[r2SCAN] Cu4SnS5 (I-4): density = 4.71 g/cm³, energy above competing phases = 0 meV/atom, cohesive energy = 3.77 eV/atom, states at Fermi level = 0.52 per eV per atom
[r²SCAN+rVV10] K2OsTaO6 (R-3m, no. 166): density = 7.46 g/cm³, energy above competing phases = -3 meV/atom, cohesive energy = 5.84 eV/atom